When HCO adsorbed on Ru(0001) precovered with 2.9 PF3 per nm² (1.02 nm² cell) is calculated with rev-vdW-DF2, the shortest C–Ru bond length between adsorbate and surface is 2.01 Å, the shortest O–Ru bond length between adsorbate and surface is 2.14 Å, the d_C–H of the adsorbed species is 1.11 Å and the d_C–O of the adsorbed species is 1.33 Å.